DFT results

We ran rVV10 on CuAu-ordered InGaP2 (+1% [001] uniaxial strain) and found that its energy relative to the unstrained cell is 0.497 meV/atom and its uniaxial stress, positive in tension is 0.713 GPa.
We ran GGA-PBEsol on hexagonal Al3 As1 P2 (space group P63mc) and found that its electron effective mass is 0.34 m_e.